Computed values

Crystal & Space group & System & lab value & Theory & Remark & Result \\
\hline
InGa2AlO6 & R3 & +1% biaxial strain in the (0001) plane & - & PBE & - & lattice constant a 5.194 Å; lattice constant c 13.56 Å; density 5.932 g/cm³; mean distance to the nearest neighbour 1.964 Å; shortest distance from Ga to its first shell of neighbours 1.959 Å; longest distance from Ga to its first shell of neighbours 2.143 Å \\
EuCaTi2O6 & P4/mmm & - & - & MACE-MPA-0 (machine-learned potential) & - & shear modulus (Hill average) 102.4 GPa; Young's modulus (Hill average) 258.2 GPa; elastic constant C11 329.1 GPa; elastic constant C12 106.6 GPa; elastic constant C13 106.1 GPa; elastic constant C33 325.3 GPa \\
CuHgS2 & P-6m2 & - & - & PBE+D3(BJ) & - & calculated band gap 0.00 eV \\
cristobalite-type AlPO4 & I-4 & - & AlPO4 (α-quartz type, P3121): Poisson's ratio 0.09 (298 K, Hill average from single-crystal constants, ultrasonic pulse) & PBE & doubtful & hole mass (harmonic mean over directions) 3.724 m_e; Poisson's ratio (Hill average) 0.093 \\
Ga5BN6 & R3 & - & - & GFN1-xTB (tight binding) & - & lowest optical phonon at the zone centre (negative if imaginary) 111.5 cm⁻¹ \\
Sc2Fe17C3 & R-3m & +2.4% uniaxial strain along [0001], other dimensions held & - & PBEsol & - & mean distance to the nearest neighbour 2.030 Å; shortest distance from Fe to its first shell of neighbours 1.819 Å; longest distance from Fe to its first shell of neighbours 3.001 Å \\
Mo3ReS8 & - & nanosheet, +2% biaxial strain in its plane & - & PBE & - & mean distance to the nearest neighbour 2.414 Å; height between the outermost atoms 3.061 Å; shortest distance from S to its first shell of neighbours 2.399 Å; longest distance from S to its first shell of neighbours 2.443 Å \\
ordered PbS0.5Se0.5 & - & nanosheet & - & PBE0@PBE & - & calculated band gap 2.33 eV \\